formula  symmetry  case  method  remark  result
HgZn4Te5  Imm2  (100) surface, 6.5 Å film  HSE03  -  ionization energy 5.6 eV
IrNi2Sb6  P-31m  (10-11) surface, 11.3 Å film  optPBE-vdW  -  density of states within about 0.2 eV of the Fermi energy 0.465 states/eV per atom
InGeI<sub>3</sub>  Cmcm, orthorhombic  -  DFT (r2SCAN)  -  effective mass of electrons 0.33 m0
germanium dioxide  Ama2, orthorhombic  point defect In<sub>Ge</sub>, 1/12 substitution  DFT (r2SCAN)  -  total spin magnetic moment of the cell 1 μB; max. atomic spin moment m<sub>s</sub> 0.698 μB
Hf<sub>3</sub>S<sub>4</sub>Te<sub>2</sub>  P3m1, trigonal  neutral point defect V<sub>Hf</sub> (site 3 of 3), supercell size: 36 atoms, reference: pure elements  rVV10  doubtful: the cell, or its vacuum, may be too small for this result  ΔE<sub>f</sub> 4.0 eV
Ta<sub>2</sub>Te<sub>3</sub>  -  point defect S<sub>Te</sub> (site 1 of 3) in a sheet, 1/18 substitution  TM  -  substitutional energy -1.0 eV
Y6Bi5Te  C2/m  -  SevenNet-0 (machine-learned potential)  -  atomic volume 32 Å³ per atom
HfTi<sub>2</sub>VSi<sub>8</sub>  P1, triclinic  neutral point defect Vac<sub>Ti</sub> (site 2 of 2), supercell size: 36 atoms, reference: pure elements  DFT (PBEsol)  -  ΔE<sub>f</sub> 2.4 eV